{"formula": "a Si dangling bond (backed by one Ge, one O and one Si) with added SH near the interface of HfO2/SiO2 on Si0.75Ge0.25(001) strained to Si", "case": "0.6 Å into the Si0.75Ge0.25 from interface 1, the upper (001) face of Si0.75Ge0.25 against SiO2", "xc": "r2SCAN meta-GGA", "remark": "one site in one model; the site was built around H, so may be tight; a lower structure may be missing; not checked against measurements", "passivation reaction energy (negative if exothermic) exchanging atoms with orthorhombic S8 and H2 molecules (Fermi level at mid-gap of Si0.75Ge0.25) [eV]": -1.44, "passivation reaction energy (negative if exothermic) from H2S, releasing 1/2 H2 (Fermi level at mid-gap of Si0.75Ge0.25) [eV]": -1.16}
{"formula": "SiO2 on (001) silicon (model 3)", "case": "Si dangling bond (backed by three Si, a centre of the Pb family) with added SH near the interface, located in Si, interface 1 at a distance of 0.9 Å", "xc": "r2SCAN meta-GGA", "remark": "one site in one model; the site was built around H, so may be tight; a lower structure may be missing; not checked against measurements", "passivation reaction energy (negative if exothermic) exchanging atoms with orthorhombic S8 and H2 molecules (Fermi level at mid-gap of Si) [eV]": -1.57, "passivation reaction energy (negative if exothermic) from H2S, releasing 1/2 H2 (Fermi level at mid-gap of Si) [eV]": -1.29}